DFT results

HSE06 ΔSCF on r²SCAN geometries run on non-crystalline In–Ga–Zn oxide with [In]:[Ga]:[Zn] = 4:1:1, O atom (neighbours In at 2.10 Å (which has 6 O), In at 2.11 Å (5 O), Zn at 2.14 Å (4 O), In at 2.18 Å (4 O); 2.7 Å from the defect) at an O vacancy (charge 0; the missing O was bonded to 3 In and 1 Zn; nearest metals Zn at 1.9 Å, In at 2.0 Å, In at 2.1 Å, In at 2.3 Å and In at 3.7 Å) (remark: not checked against measurements; a learned potential made the glass; it may ionize in a larger cell) finished: O 1s core-level binding energy shift relative to the O average in the defect-free film = 0.13 eV
r²SCAN on r²SCAN+rVV10 geometries run on bare Ru(0001), C atom (bonded to H and 2 C, and to 2 Ru of the surface; one of 2 alike) of intact adsorbed (2,4-dimethylpentadienyl)(ethylcyclopentadienyl)ruthenium, coverage 0.99 per nm² (remark: partly dissociated, with a bond stretched by over 18%) finished: ground-state QTAIM charge of C = -0.23 e, C Bader charge (core-hole state, incl. hole charge) = -1.11 e, ΔN_Bader of the adsorbate (core-hole state minus ground state, overestimates charge transfer) = 0.90, difference between the highest and lowest initial-state C 1s shifts of like atoms = 0.07 eV